Calculated properties

Q: What does r2SCAN on r2SCAN+rVV10 geometries give for a surface Cu atom (bonded to 9 Cu, and to 2 C of the adsorbate; 0.2 Å above the adsorbate-free surface's top heavy atom) beside the adsorbed product of the step C5H5* → C5H4* + H* (earlier: Cp is adsorbed alone) on adsorbate-free Cu(111) (coverage 1.14 per nm²) (remark: the product may have lower forms)?
A: The ground-state QTAIM charge of Cu is 0.14 e and the Cu Bader charge (core-hole state, incl. hole charge) is 0.64 e.